DFT results

gas-phase reaction SnMe3(nPr) → SnHMe3 + propene | transition-state theory on r2SCAN-D4//PBE0-D3(BJ) (remark: not checked against measurements) | log10[k∞(200 °C)/s⁻¹]: -18.9 | log10[k∞(300 °C)/s⁻¹]: -13.3 | log10[k∞(400 °C)/s⁻¹]: -9.3
the gas-phase reaction InH2(OMe) → InH3 + HCHO | transition-state theory on ωB97M-V//PBE0-D3(BJ) (remark: not checked against measurements) | log10[k∞(200 °C)/s⁻¹]: -0.8 | log10[k∞(300 °C)/s⁻¹]: 1.7 | log10[k∞(400 °C)/s⁻¹]: 3.4
the gas-phase reaction SiH3F → SiH2 + HF | transition-state theory on CCSD(T)//PBE0-D3(BJ) (remark: not checked against measurements) | log10[k∞(200 °C)/s⁻¹]: -27.3 | log10[k∞(300 °C)/s⁻¹]: -20.0 | log10[k∞(400 °C)/s⁻¹]: -14.9
the gas-phase reaction Hf(NMe2)3(OtBu) → Hf(NMe2)3(OH) + Me2C=CH2 | transition-state theory on ωB97M-V//PBE0-D3(BJ) (remark: not checked against measurements) | log10[k∞(200 °C)/s⁻¹]: -15.3 | log10[k∞(300 °C)/s⁻¹]: -10.2 | log10[k∞(400 °C)/s⁻¹]: -6.7
gas-phase reaction HfCl3(OtBu) → HfCl3(OH) + Me2C=CH2 | transition-state theory on ωB97M(2)//PBE0-D3(BJ) (remark: not checked against measurements) | log10[k∞(200 °C)/s⁻¹]: -9.0 | log10[k∞(300 °C)/s⁻¹]: -4.9 | log10[k∞(400 °C)/s⁻¹]: -2.1
gas-phase reaction ZnCl(NMe2) → ZnHCl + MeN=CH2 | transition-state theory on CCSD(T)//PBE0-D3(BJ) (remark: not checked against measurements) | log10[k∞(200 °C)/s⁻¹]: -6.4 | log10[k∞(300 °C)/s⁻¹]: -2.9 | log10[k∞(400 °C)/s⁻¹]: -0.4
the gas-phase reaction BH2(vinyl) → BH + C2H4 | transition-state theory on ωB97M(2)//PBE0-D3(BJ) (remark: not checked against measurements; the saddle lies below the separated products) | log10[k∞(200 °C)/s⁻¹]: -25.3 | log10[k∞(300 °C)/s⁻¹]: -18.0 | log10[k∞(400 °C)/s⁻¹]: -12.9
gas-phase reaction SnH3Et → SnH4 + C2H4 | transition-state theory on CCSD(T)//PBE0-D3(BJ) (remark: not checked against measurements) | log10[k∞(200 °C)/s⁻¹]: -26.4 | log10[k∞(300 °C)/s⁻¹]: -19.5 | log10[k∞(400 °C)/s⁻¹]: -14.6
gas-phase reaction ZrCl3(NHEt) → ZrHCl3 + HN=CHMe | transition-state theory on PBE0-D3(BJ) (remark: not checked against measurements; the saddle lies below the separated products) | log10[k∞(200 °C)/s⁻¹]: -7.4 | log10[k∞(300 °C)/s⁻¹]: -2.9 | log10[k∞(400 °C)/s⁻¹]: -0.2
the gas-phase reaction Al(iPr)3 → AlH(iPr)2 + propene | transition-state theory on ωB97M-V//PBE0-D3(BJ) (remark: not checked against measurements) | log10[k∞(200 °C)/s⁻¹]: -0.9 | log10[k∞(300 °C)/s⁻¹]: 1.5 | log10[k∞(400 °C)/s⁻¹]: 3.2
the gas-phase reaction GeEtCl3 → GeHCl3 + C2H4 | transition-state theory on r2SCAN-D4//PBE0-D3(BJ) (remark: not checked against measurements) | log10[k∞(200 °C)/s⁻¹]: -25.9 | log10[k∞(300 °C)/s⁻¹]: -19.2 | log10[k∞(400 °C)/s⁻¹]: -14.4
gas-phase reaction La(tBu)3 → LaH(tBu)2 + Me2C=CH2 | transition-state theory on PBE0-D3(BJ) (remark: not checked against measurements; the saddle lies below the separated products) | log10[k∞(200 °C)/s⁻¹]: 6.5 | log10[k∞(300 °C)/s⁻¹]: 7.6 | log10[k∞(400 °C)/s⁻¹]: 8.5